Simulation summary

SrLaCuO4 (I4mm)
functional: DFT (r2SCAN)
density of states within about 0.2 eV of the Fermi level: 0.260 states/eV per atom

Pt2Co2SiGe3 (Pm)
functional: DFT (r2SCAN)
formation energy: -0.40 eV/atom

silicon carbide (SiC) (P3m1)
functional: PET-OMat-S (machine-learned potential)
formation energy: -0.26 eV/atom
experiment: SiC (cubic, beta, F-43m): formation enthalpy = -65.3 kJ/mol (298.15 K)

BeAg2SiC2 (P-6m2)
functional: rev-vdW-DF2
volume: 12.8 Å³/atom

magnesium hydride (MgH2) (Pa-3)
functional: DFT (r2SCAN)
density: 1.607 g/cm³
mean distance to the nearest neighbour: 1.951 Å
lattice constant a: 4.774 Å
shortest distance from Mg to another atom: 1.951 Å
experiment: MgH2 (P42/mnm): density = 1.44 g/cm³

RbSrLaTeO6 (F-43m), +0.8% biaxial strain in the (111) plane
functional: DFT (PBE)
remark: doubtful: the cells may differ in a second way, such as a distortion that only some of them made, so their differences needn't come from the stated change
calculated band gap: 3.01 eV

monoclinic Cr3Se4, ε_[010] = +1%, uniaxial
functional: MACE-MPA-0 (machine-learned potential)
volume: 20.3 Å³/atom

PtCoNiSi6 (Imm2)
functional: revPBE
density of states within about 0.2 eV of the Fermi level: 0.146 states/eV per atom

TiGeO4 (F-43m)
functional: DFT (PBE)
density: 2.206 g/cm³
mean distance to the nearest neighbour: 1.762 Å
lattice constant a: 8.221 Å
mean distance from the Ti site to its 4 nearest neighbours: 1.807 Å

Ta2NbN3 (P-6)
functional: PET-OMat-S (machine-learned potential)
remark: without LO-TO splitting
highest zone-center phonon frequency: 653 cm-1

Cd5S2SeTe2 (I-4m2), +1.2% uniaxial strain along [001]
functional: Stillinger-Weber (force field)
volume: 29.0 Å³/atom

TiSF2 (P4/mmm), in the unit cell of HfSF2
functional: DFT (r2SCAN)
remark: doubtful
elastic constant C11: 115.2 GPa
Poisson's ratio (Hill average): 0.144

HgMg3S3Se (P3m1), on the lattice of HgCd3S3Se
functional: DFT (r2SCAN)
elastic constant C33: 74.92 GPa
elastic constant C44: 17.61 GPa
Poisson's ratio (Hill average): 0.279
longitudinal speed of sound in a polycrystal: 4.308 km/s
transverse speed of sound in a polycrystal: 2.384 km/s
elastic Debye temperature: 265.3 K

Ti2Si3C5 (P3m1)
functional: GW (G0W0 from PBE)
calculated band gap: 1.46 eV

CoPd5Br2, sheet
functional: DFT (r2SCAN)
calculated band gap: 0.00 eV

rocksalt cerium monoxide, biaxial ε_∥ = -1.5%, (111) plane
functional: DFT (r2SCAN)
remark: without LO-TO splitting
highest zone-center phonon frequency: 372 cm-1